formula	symmetry	theory	remark	top zone-centre optical mode [1/cm]
GeBiSb3Te7	P3m1	rVV10	without LO-TO splitting	156